MoRh7 (space group Fm-3m), neutral C interstitial, 32-atom cell by r²SCAN+D3(BJ)-ATM => electronic density of states near the Fermi level (within about 0.4 eV) 1.087 states/eV per atom